Simulation summary

r2SCAN meta-GGA gives the WLuLaB₆ (041) surface (space group Pbam) a work function of 3.42 eV. r2SCAN meta-GGA predicts that the (221) surface of Ta6PtAl (space group Pm-3) has a work function of 4.03 eV. r2SCAN meta-GGA gives the Nb₁₉Ge₅ (221̄) surface (space group P2/m) a work function of 3.81 eV. r2SCAN meta-GGA predicts that the (01-11) surface of TaNb2Mo3 (space group P-3m1) has a work function of 4.00 eV. r2SCAN+rVV10 gives the Ag₂Br (010) surface (space group Cmcm) a work function of 5.82 eV. r2SCAN meta-GGA gives the CuNiSi (101̄2) surface (space group P6₃/mmc) (NM calculation) a work function of 4.93 eV. r2SCAN meta-GGA predicts that the MAX-phase GaTi₂C (101̄0) surface has a work function of 3.95 eV. r2SCAN meta-GGA predicts that the (121) surface of Mn2FeB4 (space group Immm) has a work function of 4.80 eV. r2SCAN meta-GGA gives the (110) surface of ZrWCo (space group Imma) a work function of 3.91 eV. r2SCAN meta-GGA predicts that the Au₃Ag₂Rb (010) surface (space group Cmmm) has a work function of 2.83 eV. r2SCAN meta-GGA gives the Al₂MgSc (211) surface (space group P4/mmm) a work function of 3.77 eV. r2SCAN meta-GGA predicts that the (100) surface of Hf5ON4 (space group I4/m) has a work function of 3.04 eV.